[r²SCAN] IrRu in P-3m1, trigonal, (10-10) surface, 7.0 Å slab: mean distance to the nearest neighbour = 2.602 Å, distance between the film's outermost nuclei = 5.249 Å, shortest distance between two atoms = 2.570 Å
[r²SCAN] BaAuZnIn in R3m, neutral In vacancy, 32-atom cell: density of states within about 0.4 eV of the Fermi level = 0.618 states/eV per atom
[PBEsol] GaGe4La2Zn3 in C222, orthorhombic, K dopant on a La site (K_{La}), sublattice concentration 1/6: lattice constant a = 6.353 Å, lattice constant b = 6.338 Å, lattice constant c = 9.828 Å, mean distance from the doped site to its 18 nearest neighbours = 3.408 Å, change in volume per atom = 0.443 %
[GW (G0W0@r²SCAN)] S3TeW2 in C2/m, monoclinic: theoretical smallest direct gap = 1.811 eV
[LDA] IrLiO6Pb2 in R3, rhombohedral: density of states within about 0.4 eV of the Fermi level = 0.376 states/eV per atom
[rVV10] MnS6Te2 in C2/m, monoclinic, two-dimensional structure, layer number N = 1: formation energy = -0.1 eV per atom
[HSE06] Br6CrLiRb2 in P-3m1, trigonal: formation energy = -1.6 eV per atom
[PBEsol] MgNaO2Rb, (001)-oriented film, ≈9-Å-thick layer with the outermost Rb substituted by Cs, indices in the ordered crystal's lattice basis: theoretical smallest direct gap = 1.591 eV